formula, system, theory, remark, "initial-state average ICOHP of the back bonds to W left unbroken, for surface W that gains 2 added S neighbours [eV]", post-modification mean ICOHP of surviving W-W back bonds at surface W bonded to 2 added S [eV]
"S adsorbed on clean W(110), coverage 7.1 nm⁻²", 0.85 nm² cell, r2SCAN+rVV10, from a provisional projection, -2.60, -2.29